Calculations on Sc4HfZrO10 (space group Amm2) (-1% biaxial strain in the (001) plane) with GGA-PBEsol (remark: doubtful: the differences between the cells may be largely numerical noise or rounding) yield a CBM effective mass of 2.32 m₀.
Calculations on Ba₃SrTa₂O₉ (space group P6₃/mmc) ((101̄0) in-plane biaxial strain of -0.8%) with r²SCAN yield a CBM effective mass of 1.36 m₀.
Calculations on NaZnCO₃F (space group P6̄m2) with DFT-LDA yield a CBM effective mass of 0.43 m₀.
With GGA-PBE, we obtain for In₂O₃ (space group Pbcn) ((100) in-plane biaxial strain of -1.5%) a CBM effective mass of 0.13 m₀. Experiment gives unstrained In2O3 (cubic, Ia-3) an electron mass of 0.3 m_e.